Simulation summary

| compound | space group | system | method | remark | result |
|---|---|---|---|---|---|
| luzonite-type Ga3AlAs4 | - | Pd-on-Ga substitution, atomically ordered alloy, each species in equilibrium with its pure elemental phase | HSE06 | a hybrid suits this metal reservoir poorly; not checked against measurements | formation energy with Fermi level in mid gap 1.90 eV; most stable charge with Fermi level in mid gap -1 e; formation energy with Fermi level at valence band top (charge +1) 1.86 eV; formation energy with Fermi level at valence band top (charge 0) 2.09 eV; formation energy with Fermi level at valence band top (charge -1) 2.74 eV; formation energy with Fermi level at valence band top (charge -2) 3.88 eV |
| singly coordinated O bonded to one Hf near the a-HfO2/monolayer WS2 interface | - | 1.4 Å into the amorphous HfO2 from interface 1, total charge 0, reaction: O-H → bare O + H on a nearby anion | RPBE + transition-state theory with a kT/h prefactor | one path at one site in one model; not checked against measurements | log10 of the zero-point-corrected forward rate per second (at 125 °C) 4.4; log10 of the zero-point-corrected forward rate per second (at 400 °C) 8.1 |
| the gas-phase protolysis Mo(OH)2Cl3 + H2O → Mo(OH)3Cl2 + HCl | - | - | ωB97M-V//ωB97X-D3(BJ) | this method missed its lab check on activation energies | activation enthalpy at 298 K (from separated reactants, doublet path) 7.7 kJ/mol |
| interstitial carbon at the asymmetric 35.4° Σ27 grain boundary (1 -4 1)/(-11 -4 5) in face-centred cubic iridium | - | site ranked 3 of 148 by stability with a machine-learned interatomic potential (1 = most stable), 1.06 solute atoms/nm² | PBEsol + SOC + Landauer transport | the same calculation in r2SCAN missed its lab check on pure metals' clean boundaries; the solute changed the boundary's structure | specific resistance added to the clean boundary's 0.044 fΩ m²; specific resistance 0.692 fΩ m²; mean electron reflection probability (incident from the (1 -4 1) grain) 57.4 %; mean electron reflection probability (incident from the (-11 -4 5) grain) 57.1 %; Landauer conductance per area 0.8264 ×10¹⁵ S/m² |
| Si(001) with an overlayer of SiO2 (model 3) | - | O atom (bonded to 2 Si at 1.62 to 1.64 Å with an angle of 144°; 4.1 Å from the defect's centre; 0.6 Å into the amorphous SiO2 from the interface) at a Si vacancy with added H (charge 0; spin moment 1 μB; 3.0 Å into the Si from the interface) in a stack | r²SCAN ΔSCF on HSE06 geometries | atoms' shifts narrowly missed their lab check; one small model of the interface; the mean of any spin-split line; atoms move off their sites | core-level O 1s binding-energy shift (relative to the mean line inside the amorphous SiO2 without the defect) -0.81 eV |
| (10-14)-oriented MnCl2 surface | - | top Mn atom (originally bonded to 5 Cl) carrying 2 Me2amd (the surface has 2 Cl fewer; Me2amd = N,N'-dimethylacetamidinate), 1.58 nm² supercell | r²SCAN+rVV10 | - | Bader charge of the Mn atom 1.43 e; total Bader charge of the ligands -1.26 e; outward displacement of the Mn atom 0.55 Å; length of the Mn atom's shortest bond to the surface 2.54 Å; number of the Mn atom's remaining bonds to the surface 2 |
| zinc blende AlN with C on 2.08% of the anion sites and O on 2.08% of the anion sites | - | no applied stress or strain, modeled with an Al48CN46O cell | r²SCAN+rVV10 | - | mean Bader charge of Al 2.49 e; mean Bader charge of N -2.49 e; mean Bader charge of C -3.07 e; mean Bader charge of O -1.80 e |
| rhombohedral barium metatitanate | - | Pd interstitial defect | G0W0@r²SCAN + r²SCAN relaxation energies | a lower state may be missing; less sure for a partly filled d or f shell; a charge may not be stable; the host's gap is unsure; not converged with the cell's size; not checked against measurements | transition level above valence band (+3/+2) 0.18 eV; transition level above valence band (+1/0) 2.93 eV |
| amorphous Si2N2O | - | reaction Si-O + H2S → Si-SH + H-O of one molecule with one Si-O bond, at one 1.64 Å bond picked as typical, with the attacked Si bonded to 1 O and 3 N, and the leaving O to 2 Si at an angle of 133° to the bond, with the molecule beside it, before it reacts | r²SCAN+rVV10 | a learned potential made the glass; other bonds change too | Bader charge of the attacked Si 3.12 e; Bader charge of the leaving O -1.65 e; Bader charge of the molecule's S -0.07 e; Bader charge of the transferred H 0.06 e |
| hydrogen-passivated Si(111) surface with one H per outermost Si atom | - | surface Si atom (bonded to H and 3 Si; 0.9 Å below the adsorbate-free surface's top heavy atom) beside reacted SOCl2 (split into ClOS (on Si) and Cl (on Si)), surface concentration Γ = 0.87 nm⁻² | r²SCAN+rVV10 | other products may be lower | bond length Si-H 1.50 Å; shortest bond length Si-Si 2.31 Å; longest bond length Si-Si 2.33 Å |
| amorphous phase of Zn2SiO4 | - | reaction Si-O + NH3 → Si-NH2 + H-O of one molecule with one Si-O bond, one reaction site chosen for a low transition state: 1.6 Å bond, attacked Si 4-fold coordinated by O, leaving O linked to 1 Si and 1 Zn at 109° from the bond | r²SCAN on r²SCAN+rVV10 geometries | not checked against measurements; a learned potential made the glass; other bonds change too; the search is unsure in glasses with a metal; includes a lasting rearrangement of the glass | energy of the molecule beside the bond before it reacts (relative to the free gas and the empty glass) -0.54 eV |
| NiSi2 (nickel disilicide) | Fm-3m, no. 225 | vacancy-mediated migration of Sb, Si-site substitutional–vacancy pair, vacancy also on the Si site | r²SCAN | this method missed its lab check; an upper bound | activation energy of diffusion at a fixed vacancy concentration 0.82 eV |
| non-crystalline SiO2 with F, in reconstructed form | - | one impact of a neutral 25 eV Xe atom, normal incidence, aimed 0.1 Å from the highest Si atom, on a line passing 0.89 Å from an F 0.8 Å above the top and 0.10 Å from an Si 0.4 Å below the top, slab at 0 K | r²SCAN molecular dynamics | not checked against measurements; the total energy wasn't well conserved; one trajectory, not a mean; a learned potential made the glass | kinetic energy of the reflected Xe 0.53 eV; share of its energy that the reflected Xe keeps 2.1 % |
| interstitial O near the interface of monoclinic ZrO2(001) on amorphous SiO2 | - | 2.4 Å into the monoclinic ZrO2 from interface 1, bonded to 1 O at charge +2, bonded to 1 Si + 1 Zr at charge -2 | HSE06 | one site in one model; the defect moves or rebonds away from this site; its depth differs with its charge | net spin moment (charge state +2) 2 μB; length of the O atom's shortest bond, to O (charge state +2) 1.191 Å; intrinsic atomic orbital (IAO) charge of the O atom (charge state +2) 0.02 e; largest Hirshfeld spin of one atom, on O (charge state +2) 0.99 μB |
| amorphous ternary oxide containing indium and gallium in a mole ratio of 2 to 1 | - | O atom (bonded to 2 In and 1 Ga; 3.34 Å from the defect) at an O vacancy (charge +2; the missing O was bonded to 2 In and 1 Ga; nearest metals In at 2.2 Å, In at 2.2 Å, Ga at 2.9 Å, In at 3.1 Å and Ga at 3.2 Å) | r²SCAN | such values missed their lab check; a learned potential made the glass | quadrupole coupling C_Q of ¹⁷O 3.26 MHz; field-gradient asymmetry η 0.31 |
| ZnO (zinc monoxide) | - | P-on-O substitution, using elemental reference phases for the atomic chemical potentials | HSE06 | an unsure finite-size correction; not checked against measurements | formation energy with Fermi level in mid gap 4.28 eV; most stable charge with Fermi level in mid gap 5 e; formation energy with Fermi level at valence band top (charge +5) -2.08 eV |
| Al3 Pd2 | P-3m1, no. 164 | O at a vacancy of Pd near Pd on Al's site, substituting one 2d Al atom | r²SCAN | - | distance from the O defect atom to the nearest Pd site of the perfect lattice 1.46 Å |
| Si0.5Ge0.5(100)(2×1) with two F per dimer (one on each atom) | - | etch step (*Si)2SiF2 + F2(g) → (*Si)SiF3 + *SiF (F2 breaking the Si-Si back bond; once the site has reacted with 1 F2), initial d(Si–F) = 1.59 and 1.59 Å, d(Si–Si) = 2.33 and 2.34 Å at the reacting Si, 2.34 Å bond cleaved, 1.22 nm² supercell | r²SCAN+rVV10 | not checked against measurements; one random arrangement of the alloy | adsorption energy before reaction (negative if bound) -0.23 eV; reaction energy (from the separated reactants to the product) -7.71 eV; reaction energy (from the separated reactants to the product, at the best site found) -7.85 eV |
| TaN (tantalum(III) nitride) | P-62m, no. 189 | Au-on-Ta substitution, lowest-energy inequivalent site, rich limits bounded by the elemental phases or spontaneous vacancy formation, competing compounds not considered | r²SCAN | not checked against measurements; may not be converged with the cell's size | solution energy (Ta-rich, Au from bulk Au) 5.30 eV; solution energy (N-rich, Au from bulk Au) 2.60 eV |
| gas-phase ligand-exchange reaction InF3 + SiCl(CH3)3 → InClF2 + SiF(CH3)3 | - | - | ωB97X-D3(BJ) | - | reaction entropy at 298 K and 1 bar 8.4 J/(mol K); zero-point contribution to the reaction enthalpy 0.6 kJ/mol |
| Pca2_1 Hf0.5Zr0.5O2 (011) slab in vacuum (8 cation layers) | - | c-axis polarization, plane-by-plane Hf/Zr alternation, top and bottom each with 1 NH in place of O per 37 Å² cell | LDA on r²SCAN+rVV10 geometries | not checked against measurements; includes the effect of the field from its faces' net charge; it may have no barrier to the lower form; only metastable | excess energy per surface area (mean of both faces, relative to the crystal and free NH3 and H2O at 0 K) 2.288 J/m²; energy relative to the bulk monoclinic (P21/c) phase and free NH3 and H2O at 0 K 712.5 meV per cation |
| Sn(NMe2)4 adsorbed on a free monolayer of WSe2 | - | adsorbed as the whole molecule, 0.66 per square nanometre | r²SCAN+rVV10 | - | deformation energy of the surface 0.00 eV; deformation energy of the adsorbate 0.13 eV; interaction energy of the deformed adsorbate and surface -0.84 eV; nonlocal dispersion term of the adsorption energy -0.64 eV |
| 3R-like WGe2N4 homobilayer with the stacking sequence AbBcBbA BcCaCcB | - | site order: bottom to top, uppercase = anion | optB86b-vdW | not checked against measurements | valence band maximum relative to the vacuum above -5.343 eV; conduction band minimum relative to the vacuum above -4.188 eV |
| cubic strontium titanium trioxide | - | Au-on-Ti substitution | r²SCAN with HSE06 band edges | a charge may not be stable | zero phonon line (hole capture at charge 0) 1.99 eV; relaxation energy (hole capture at charge 0) 1.07 eV; mean phonon energy (hole capture at charge 0) 70 meV; lower bound on the Huang Rhys factor (hole capture at charge 0) 15.2; classical barrier to nonradiative capture (hole capture at charge 0) 0.20 eV; emission width at 300 K (hole capture at charge 0) 0.69 eV |
| amorphous 1:4:1 indium-gallium-zinc oxide | - | O atom (of those within 4 Å) whose 1s level changes most at an O vacancy holding one H (charge +1) | r²SCAN | such values missed their lab check; a learned potential made the glass; some sites include a lasting rearrangement of the glass | size of the quadrupole coupling C_Q of ¹⁷O (mean over 24 sites) 4.87 MHz; size of the quadrupole coupling C_Q of ¹⁷O (lowest of 24 sites) 2.42 MHz; size of the quadrupole coupling C_Q of ¹⁷O (highest of 24 sites) 6.70 MHz; scatter (1σ) of the size of the quadrupole coupling C_Q of ¹⁷O (over 24 sites) 1.17 MHz; size of the quadrupole coupling C_Q of ¹⁷O (mean over the 3 sites where it's bonded to 2 Ga and 1 Zn) 4.87 MHz; size of the quadrupole coupling C_Q of ¹⁷O (mean over the 9 sites where it's bonded to 3 Ga) 5.72 MHz |
| three-step Ru(acac)3/Al(CH3)3/H2 thermal ALD process for RuAl on Al-terminated RuAl(100) | - | doses: 10 Pa for 2 s then 100 Pa for 10 s then 100 Pa for 10 s, with 5 s purges, acac: acetylacetonate | a mean-field microkinetic model on r²SCAN+rVV10//rev-vdW-DF2 (worse than guessing on published processes) | this model missed its lab check; the model has no sink for the precursor's carbon, so any that stays limits growth; saturation is unsure, as dense layers rebuild the surface; no growth of RuAl, with solid Al2O3 favoured; that may be false, as this functional puts deposition too far uphill; the co-reactant alone keeps depositing its own metal | net Ru growth per cycle (300 °C) 0.0063 atoms/nm² |
| monoclinic zirconium(IV) oxide | - | interstitial O, total magnetization (μB): 0 for q = 0, 1 for q = -1 | DD-r²SCAN | a lower electronic state was found; one charge is never the lowest (negative U); one vibration describes it poorly; such values missed their lab check | Huang Rhys factor (charge 0, from the geometry of charge -1) 72; effective phonon energy (charge 0, along the 0/-1 configuration coordinate) 40 meV; effective phonon energy (charge -1, along the 0/-1 configuration coordinate) 30 meV |
| surface reaction SiCl2_ad → SiCl_ad + Cl_ad on Si-terminated Mo3Si(110) in the presence of 14.8 coadsorbed F per nm² | - | supercell area of 1.35 nm² | harmonic transition-state theory on optB88-vdW//rev-vdW-DF2 | the same calculation in rev-vdW-DF2 missed its lab check on clean surfaces' barriers; the surface itself rearranges; the layer rearranges into a higher form than its reference, and a lower one may exist; the layer has a lower arrangement that the search missed; the barrier may be too high, as the path starts above the reactants' lowest state; counts from the reactant's rearranged layer; the top may be too high, as its layer is in a higher form than the reactant's; may include a further rebuilding of the surface; only an estimate, as no saddle converged | log10 of the backward rate constant in s⁻¹ (300 °C, per site at unit coverages) 1.6 |
| clean NiAl(110) | - | N atom (bonded to 2 C and Hf; one of 2 alike) of intact adsorbed HfCp(NMe2)3, surface concentration Γ = 1.08 nm⁻² | PBEsol ΔSCF on r²SCAN+rVV10 geometries | not checked against measurements; the hole is probably overscreened in this small cell; a charge-transfer final state, so the main line may lie higher | core-level N 1s binding-energy shift (relative to N bonded to 2 C and Hf in gaseous HfCp(NMe2)3, a mean over 3 such atoms, after adding the adsorbate-free surface's work function) 0.91 eV |
| amorphous ternary oxide containing gallium and zinc in a mole ratio of 2 to 1 | - | O atom (neighbours Ga at 1.82 Å (which has 4 O), Ga at 1.87 Å (5 O), Ga at 1.92 Å (4 O)), undefected host, quenched structure no. 3, broadening width 1 eV, energies corrected to reproduce the experimental peak in ZnO | r²SCAN with a full core hole | such values missed their lab check; a learned potential made the glass | onset of the O K-edge absorption (where the cross-section reaches 0.25 Mb) 533.03 eV; centroid of the O K-edge absorption (over 528 to 548 eV) 539.08 eV; peak energy of the O K-edge absorption (1st of 2 peaks) 534.7 eV; peak energy of the O K-edge absorption (2nd of 2 peaks) 538.1 eV |
| amorphous ternary oxide containing indium and zinc in a mole ratio of 1 to 3 | - | Zn atom (bonded to 4 O at 1.90 to 2.03 Å) (the highest in coupling of 4 such), undefected host, quenched structure no. 5 | LAK on r²SCAN geometries | such values missed their lab check; a learned potential made the glass | quadrupole coupling C_Q of ⁶⁷Zn 34.5 MHz |
| TaC | Fm-3m | Cd migration by the vacancy mechanism, on Ta's site, paired with a vacancy of Ta | PBEsol on r²SCAN geometries | the same calculation in r2SCAN missed its lab check; an upper bound | activation energy of diffusion at a fixed vacancy concentration 5.42 eV |